formula  space group  system  theory  result
3R-indium monoselenide  -  +3% uniaxial strain along [0001], other dimensions held  PBE+D3(BJ)  lowest zone-center optical phonon frequency (negative if imaginary) 37.63 cm-1
Ba2SrTi3O9  No. 6  -2.4% biaxial strain in the (001) plane  WC  theoretical min. direct gap 2.440 eV